Simulation summary

GGA-PBE predicts that trigonal ordered Sn₀.₂Si₀.₈C (space group P3m1) has a softest optical mode frequency at q = 0 (negative if unstable) of 101.2 cm-1.

SevenNet-0 (machine-learned potential) gives CaTiO2F2 (space group R3m) a softest optical mode frequency at q = 0 (negative if unstable) of 104.0 cm-1.

PET-MAD-S 1.6 (machine-learned potential) predicts that trigonal CuScNF (space group P3m1) has a softest optical mode frequency at q = 0 (negative if unstable) of -122.9 cm-1.

GGA-PBE predicts that cubic double perovskite Ba₂CaMoO₆ (-1.5% biaxial strain in the (001) plane) has a softest optical mode frequency at q = 0 (negative if unstable) of -110.8 cm-1, an average ε_∞ of 4.808, a directionally averaged long-wavelength refractive index of 2.193 and a birefringence (n_e − n_o) of -0.005.

GGA-PBEsol gives AlGaPSb (space group Pm) a softest optical mode frequency at q = 0 (negative if unstable) of 51.50 cm-1.

GFN1-xTB (tight binding) predicts that trigonal ordered Sn₀.₂₅Si₀.₇₅ (space group P3m1) (-0.8% uniaxial strain along [11-20]) has a softest optical mode frequency at q = 0 (negative if unstable) of 53.90 cm-1.

GGA-PBEsol gives orthorhombic NiSi (space group Pmmn) (+2.4% uniaxial strain along [010]) a softest optical mode frequency at q = 0 (negative if unstable) of 171.4 cm-1.

vdW-DF-cx predicts that hexagonal ZrMoN₂ (space group P-6m2) (+1% biaxial strain in the (0001) plane) has a softest optical mode frequency at q = 0 (negative if unstable) of 134.0 cm-1.

PET-OMat-S+D3(BJ) (machine-learned potential) gives tetragonal TaSbO₅ (space group I4mm) a softest optical mode frequency at q = 0 (negative if unstable) of -153.1 cm-1.

SevenNet-l3i5 (machine-learned potential) predicts that tetragonal In₂SbAlN₄ (space group I-4) has a softest optical mode frequency at q = 0 (negative if unstable) of 114.4 cm-1.

MACE-MPA-0 (machine-learned potential) gives rhombohedral YScO₃ (space group R3c) a softest optical mode frequency at q = 0 (negative if unstable) of 159.7 cm-1.

GGA-PBE gives rhombohedral ordered In₀.₆Al₀.₄P (space group R3m) a softest optical mode frequency at q = 0 (negative if unstable) of 42.32 cm-1.

r2SCAN+D3(BJ) gives beta-GaSe (space group P63/mmc) (-2.25% biaxial strain in the (0001) plane) a softest optical mode frequency at q = 0 (negative if unstable) of 18.90 cm-1.

SevenNet-0 (machine-learned potential) predicts that monoclinic HfWO₄ (space group Pc) has a softest optical mode frequency at q = 0 (negative if unstable) of 69.89 cm-1.

AM05 predicts that cubic PtLiSi (space group F-43m) (+1% biaxial strain in the (001) plane) has a softest optical mode frequency at q = 0 (negative if unstable) of 258.6 cm-1.

MACE-MPA-0 (machine-learned potential) predicts that monoclinic PtNi₇Si₈ (space group Cm) has a softest optical mode frequency at q = 0 (negative if unstable) of 76.48 cm-1.

GGA-PBEsol predicts that tetragonal ordered Sc₀.₅Ga₀.₅N (space group P4/mmm) has a softest optical mode frequency at q = 0 (negative if unstable) of 101.0 cm-1.

SevenNet-0 (machine-learned potential) gives a 2D form of NbSe₂ (-1.2% biaxial strain in its plane) a softest optical mode frequency at q = 0 (negative if unstable) of 104.9 cm-1.

PET-OMAD-S (machine-learned potential) predicts that tetragonal Y₂BiO₂ (space group I4/mmm) (+1.5% biaxial strain in the (001) plane, other dimensions held) has a softest optical mode frequency at q = 0 (negative if unstable) of 52.63 cm-1.

r2SCAN meta-GGA gives AgO (space group P42/mmc) (-1.6% biaxial strain in the (001) plane) a softest optical mode frequency at q = 0 (negative if unstable) of 112.7 cm-1.

GGA-PBEsol predicts that rhombohedral ordered W₀.₅Mo₀.₅ (space group R-3m) (at 9 GPa) has a softest optical mode frequency at q = 0 (negative if unstable) of 140.0 cm-1.

PET-OMAD-S (machine-learned potential) predicts that a 2D form of ordered WSe₁.₅S₀.₅ (-2% biaxial strain in its plane) has a softest optical mode frequency at q = 0 (negative if unstable) of 97.18 cm-1.

GGA-PBEsol gives trigonal ScLuO₃ (space group P3m1) (at 10 GPa) a softest optical mode frequency at q = 0 (negative if unstable) of 163.8 cm-1.

SevenNet-0 (machine-learned potential) predicts that tetragonal Ba₂NbSnO₆ (space group P4/mmm) has a softest optical mode frequency at q = 0 (negative if unstable) of 76.71 cm-1.

MACE-MPA-0 (machine-learned potential) gives monoclinic H₂FeSeO₅ (space group C2/c) a softest optical mode frequency at q = 0 (negative if unstable) of 52.90 cm-1.

MACE-MPA-0 (machine-learned potential) predicts that tetragonal RbK₂Mn₂F₇ (space group I4/mmm) (+1% biaxial strain in the (001) plane) (remark: not the ground state) has a softest optical mode frequency at q = 0 (negative if unstable) of 58.65 cm-1.

MACE-MPA-0 (machine-learned potential) predicts that tetragonal AgBiO₂ (space group P4mm) (on the lattice of AuBiO2) (remark: doubtful: it relaxed to a cell whose proportions differ from the given one's by over 8%) has a softest optical mode frequency at q = 0 (negative if unstable) of 79.38 cm-1.

MACE-MPA-0 (machine-learned potential) gives hexagonal close-packed Ru (+1.12% shear strain between [0001] and [1-100]) a softest optical mode frequency at q = 0 (negative if unstable) of 178.6 cm-1.

MACE-MPA-0 (machine-learned potential) predicts that NbMo (space group Cmmm) (at 8 GPa) has a softest optical mode frequency at q = 0 (negative if unstable) of 186.5 cm-1.

PET-OMat-S (machine-learned potential) predicts that tetragonal TaSi₂C₃ (space group I-4m2) has a softest optical mode frequency at q = 0 (negative if unstable) of 155.3 cm-1.

GGA-PBE predicts that trigonal YSc₂N₃ (space group P-3m1) (-2.4% biaxial strain in the (0001) plane) has a softest optical mode frequency at q = 0 (negative if unstable) of 150.1 cm-1.

GGA-PBE predicts that tetragonal In₂WO₆ (space group P4₂/mnm) has a softest optical mode frequency at q = 0 (negative if unstable) of 58.90 cm-1.